DFT results

the Bethe-Salpeter equation for an X-ray absorption spectrum (on r2SCAN's bands) run on LiHF2 [R-3m] finished: BSE absorption cross-section at the first Li K-edge peak = 7.320 Mb
the Bethe-Salpeter equation for an X-ray absorption spectrum (on r2SCAN's bands) run on LiBe2H3I2 [P321] finished: BSE absorption cross-section at the first Li K-edge peak = 16.75 Mb
the Bethe-Salpeter equation for an X-ray absorption spectrum (on r2SCAN's bands) run on Cs2LiAlF6 [Fm-3m] finished: BSE absorption cross-section at the first Li K-edge peak = 32.9 Mb
the Bethe-Salpeter equation for an X-ray absorption spectrum (on r2SCAN's bands) run on Rb2LiAlH6 [Fm-3m] finished: BSE absorption cross-section at the first Li K-edge peak = 16.23 Mb